Computed values

Formula; Space group; Case; Method; Result
FePd2Au; P4/mmm, no. 123; -; DFT-LDA; "density of states N(E) averaged over approximately E_F ± 0.4 eV 0.709 states/eV per atom; spin polarisation of the electronic states near the Fermi level -53.85 %; highest spin moment of any atom 2.965 μB"
La2CuZn4Al3; P-4m2, no. 115; neutral zinc vacancy (VZn) (site 3 of 3), 30-atom cell; GGA-PBEsol; density of states N(E) averaged over approximately E_F ± 0.4 eV 0.558 states/eV per atom
Ti3NbRu4; P4/mmm, no. 123; neutral boron at an interstitial site (B_i), 32-atom cell; GGA-PBEsol; density of states N(E) averaged over approximately E_F ± 0.4 eV 0.436 states/eV per atom
UAl3 (uranium trialuminide); Pm-3m, no. 221; -; GGA-PBEsol; "density of states N(E) averaged over approximately E_F ± 0.4 eV 1.421 states/eV per atom; highest spin moment of any atom 1.879 μB"
Nb2Mo6CN7; P3m1; -; rev-vdW-DF2; density of states N(E) averaged over approximately E_F ± 0.4 eV 0.321 states/eV per atom
SrAuZn2Sn; I4mm, no. 107; -; r²SCAN; density of states N(E) averaged over approximately E_F ± 0.4 eV 0.338 states/eV per atom
ScV2AlO6; R3; neutral O vacancy (site 2 of 2), 40-atom cell; GGA-PBEsol; "density of states N(E) averaged over approximately E_F ± 0.4 eV 0.469 states/eV per atom; spin polarisation of the electronic states near the Fermi level 96.87 %; total spin moment per cell 16 μB; highest spin moment of any atom 1.656 μB"
TiMnRuSi; F-43m, no. 216; neutral carbon at an interstitial site (C_i), 32-atom cell; HSE; "density of states N(E) averaged over approximately E_F ± 0.4 eV 0.083 states/eV per atom; spin polarisation of the electronic states near the Fermi level 31.41 %; total spin moment per cell 6.003 μB; highest spin moment of any atom 2.696 μB"
HfTa2NbC4; Pmm2; -; r2SCAN+SOC; density of states N(E) averaged over approximately E_F ± 0.4 eV 0.304 states/eV per atom
RhAl3; P42/mnm; Ga substituting for Al (2-fold site), 1 in 24; GGA-PBEsol; density of states N(E) averaged over approximately E_F ± 0.4 eV 0.230 states/eV per atom
Pd8Au; I4/mmm, no. 139; neutral antisite gold on the palladium sublattice (AuPd) (next to 2 Au and 10 Pd), 27-atom cell; BEEF-vdW; density of states N(E) averaged over approximately E_F ± 0.4 eV 1.632 states/eV per atom
Sc3Te4; Pbam; Br substituting for Te (4-fold site), 1 in 16; HSE; density of states N(E) averaged over approximately E_F ± 0.4 eV 0.302 states/eV per atom
Mg2Rh4SnGe; P4/mmm; neutral Ge-on-Mg antisite (14-fold site), 32-atom cell; HISS; density of states N(E) averaged over approximately E_F ± 0.4 eV 0.318 states/eV per atom
Sc4AuAg2In; R-3m, no. 166; -; GGA-PBEsol; density of states N(E) averaged over approximately E_F ± 0.4 eV 0.883 states/eV per atom
IrGe4; P3_121, no. 152; lutetium substituting for iridium (LuIr), 1 in 6; GGA-PBEsol; density of states N(E) averaged over approximately E_F ± 0.4 eV 0.306 states/eV per atom
W4Mo2C3; Cm, no. 8; neutral antisite molybdenum on the tungsten sublattice (MoW) (site 3 of 3), 27-atom cell; optB88-vdW; density of states N(E) averaged over approximately E_F ± 0.4 eV 0.594 states/eV per atom
Mg3Ga; Pmmn, no. 59; neutral gallium vacancy (VGa), 32-atom cell; HSE03; density of states N(E) averaged over approximately E_F ± 0.4 eV 0.344 states/eV per atom
Fe15Si; Pm-3m; -; GGA-PBEsol; "density of states N(E) averaged over approximately E_F ± 0.4 eV 0.933 states/eV per atom; spin polarisation of the electronic states near the Fermi level 24.75 %; highest spin moment of any atom 2.337 μB"
WAlN2; P3m1, no. 156; -; r2SCAN+SOC; density of states N(E) averaged over approximately E_F ± 0.4 eV 0.238 states/eV per atom
SrHfP2; R3m, no. 160; -; DFT-LDA; density of states N(E) averaged over approximately E_F ± 0.4 eV 0.203 states/eV per atom
Au2CuSn; R3m; Pt substituting for Au (10-fold site), 1 in 16; SOGGA; density of states N(E) averaged over approximately E_F ± 0.4 eV 0.355 states/eV per atom
Rh3AuZn4; Pmmm; -; HSE; density of states N(E) averaged over approximately E_F ± 0.4 eV 0.240 states/eV per atom
YRu2AsP; Fmm2, no. 42; -; GGA-PBEsol; density of states N(E) averaged over approximately E_F ± 0.4 eV 0.390 states/eV per atom
GdCd2; P6/mmm, no. 191; -; HSE; "density of states N(E) averaged over approximately E_F ± 0.4 eV 0.531 states/eV per atom; spin polarisation of the electronic states near the Fermi level 18.49 %; highest spin moment of any atom 7.425 μB"
rhombohedral perovskite LaCuO3; -; barium substituting for lanthanum (BaLa), 1 in 8; GGA-PBEsol; density of states N(E) averaged over approximately E_F ± 0.4 eV 0.245 states/eV per atom
ordered MgHf0.25Zr0.75Ni2; I4/mmm, no. 139; -; GGA-PBEsol; "density of states N(E) averaged over approximately E_F ± 0.4 eV 0.734 states/eV per atom; mixing energy relative to MgZrNi2 and MgHfNi2 in the P4/mmm structure 0.334 meV per atom"
ZnAl5S8; I-4m2, no. 119; -; BEEF-vdW; density of states N(E) averaged over approximately E_F ± 0.4 eV 0.174 states/eV per atom
TaW3S2Se6; P-6m2, no. 187; -; GFN1-xTB (tight binding); density of states N(E) averaged over approximately E_F ± 0.4 eV 0.261 states/eV per atom
Y2AuZn; P4/mmm; Pd substituting for Au, 1 in 8; r²SCAN; density of states N(E) averaged over approximately E_F ± 0.4 eV 0.598 states/eV per atom
Ta2PtNiCu2Al2; P-4m2; -; BLYP; density of states N(E) averaged over approximately E_F ± 0.4 eV 0.475 states/eV per atom
Mn6Fe3Co2Ge; Cmmm, no. 65; -; r²SCAN; "density of states N(E) averaged over approximately E_F ± 0.4 eV 0.674 states/eV per atom; spin polarisation of the electronic states near the Fermi level 62.33 %; highest spin moment of any atom 2.933 μB"
YNiCuSi2; I-4m2, no. 119; neutral silicon vacancy (VSi), 25-atom cell; r²SCAN; density of states N(E) averaged over approximately E_F ± 0.4 eV 0.458 states/eV per atom